Simulation summary

1. rutile GeO2 (P42/mnm) with Ce on 6.25% of the Ge sites (2.2×10²¹ cm⁻³), periodic array of neutral dopants, at the undoped r2SCAN lattice, a competing form, site symmetry mm2: DFT (r2SCAN) (remark: not checked against measurements) energy relative to the preferred form with site symmetry mmm -0.010 eV, mean nearest-neighbor distance of Ce 2.133 Å, shortest nearest-neighbor distance of Ce 2.098 Å, longest nearest-neighbor distance of Ce 2.168 Å, displacement of Ce from the lattice site 0.19 Å